DFT results

PBE run on (110) WCu surface in Cmme, 10.2 Å thick film (remark: doubtful: it includes the strain energy of another functional's geometry) finished: surface formation energy = 2.43 J/m²
r2SCAN run on (112̄0) ZrTi₃N₄ surface in R3̄m, 7.7 Å thick film finished: DOS within ~0.2 eV of E_F = 0.467 states/eV per atom
SevenNet-l3i5 (machine-learned potential) run on CdHgS2 in P3m1, (11-20) surface, 6.3 Å film finished: surface formation energy = 0.24 J/m²
PBE run on Al₄MgZnO₈ in F4̄3m finished: mass per unit volume = 3.963 g/cm3, average distance from each atom to its closest neighbor = 1.939 angstrom, unit-cell edge length a = 8.172 angstrom, Zn–neighbour distance averaged over the 4 closest atoms = 1.973 angstrom, Mg–neighbour distance averaged over the 4 closest atoms = 1.962 angstrom
AM05 run on GeNiSi, (110) thin film, film thickness ~8 Å finished: DOS within ~0.2 eV of E_F = 0.284 states/eV per atom
PET-MAD-S 1.6+D3(BJ) (machine-learned potential) run on Zn₂SeTe in P3m1 (remark: without LO-TO splitting) finished: top zone-centre optical mode = 214 cm-1
HSE06@PBE run on (112̄0) Mg₂SSe surface in P3m1, 4.1 Å thick film finished: calculated lowest direct band-gap energy E_dir = 4.352 eV
PBE+D3(BJ) run on GaS in P6̄m2, ultrathin sheet, 4 ML finished: electron effective mass = 0.46 m_e
HSE06 run on (112̄0) lonsdaleite Si surface, H-terminated 7.6 Å slab finished: E_vac − E_CBM = 2.97 eV
PBE0@PBE run on (110) β-Ga₂O₃ surface, 12.0 Å thick film (remark: doubtful: the cells may differ in a second way, such as a distortion that only some of them made, so their differences needn't come from the stated change) finished: calculated lowest direct band-gap energy E_dir = 4.215 eV; vs lab value: bulk Ga2O3 (β, C2/m): smallest direct gap = 4.9 eV (ARPES)
LDA run on HfSiC₂ in P3m1, P substituting for C (next to 1 Hf and 3 Si), x_P = 8.33% (remark: doubtful) finished: total spin moment per cell = 0.009 μB, max. atomic spin moment m_s = 0.001 μB
PBE run on TaMo₅ in Cmmm finished: unit-cell edge length a = 4.505 angstrom, unit cell dimension b = 13.48 angstrom, lattice constant c = 3.184 angstrom, mass per unit volume = 11.35 g/cm3, average distance from each atom to its closest neighbor = 2.733 angstrom, separation of the closest pair of atoms = 2.720 angstrom
PBE run on Al₂O₃ in R3̄, N substituting for O, 1-in-24 replacement finished: total spin moment per cell = 0.999 μB, max. atomic spin moment m_s = 0.498 μB
LDA run on WMoS₃Se in Pm finished: harmonic mean of the directional hole effective masses = 0.702 m_e
PBE run on CuTe, P substituting for Te in a sheet, x_P = 12.5% (remark: doubtful) finished: WF = 4.49 eV
SevenNet-l3i5 (machine-learned potential) run on YNbO₄ in P2/c finished: compression modulus = 140 GPa
GFN1-xTB (tight binding) run on SiGe in R3̄m, As substituting for Ge, 1-in-14 replacement finished: calculated E_gap (HOMO-LUMO) = 0.000 eV
PET-OMat-S (machine-learned potential) run on YSc₂InN₄ in I4̄m2, neutral Y vacancy, pure-element reservoirs, 32-atom supercell finished: formation energy = 8.54 eV
PBE+D3(BJ) run on MgZnCl₄ in C2/m, ultrathin sheet, 4 ML finished: VBM depth below vacuum = 7.88 eV
PBE run on TlInGeCl₃I₃ in R3m (remark: doubtful) finished: lattice constant c = 18.59 angstrom
PBE run on (100) KIn₂Ga₂ surface in I4/mmm, 11.5 Å thick film finished: WF = 3.53 eV
HSE06 run on (110) SnGe surface in F4̄3m, H-terminated 6.5 Å slab finished: calculated lowest direct band-gap energy E_dir = 2.015 eV
r2SCAN run on Ni₃S₄ in I4₁/amd, neutral S antisite on the Ni site (4-fold site), 28-site supercell, μ_S at the S-rich limit (remark: doubtful: it includes the strain energy of another functional's geometry) finished: formation energy = 2.24 eV
HSE06@PBE run on Ge₃Si₃N₈ in Pm finished: calculated VBM–CBM gap = 4.81 eV